Calculated properties

| Formula | Symmetry | Case | Method | Formation energy [eV atom⁻¹] |
|---|---|---|---|---|
| LaAg2AlPb | #107 | 1/1 SL | r2SCAN | -0.4 |
| Rh4CuAl3 | Pmmm | - | MACE-MPA-0 (machine-learned potential) | -0.9 |
| MnCu4ZnInGa | #99 | 2/2 SL | PBEsol | 0.0 |
| MgCdScN | P2/c | 2 + 2 superlattice | r²SCAN+D3(BJ) | -0.1 |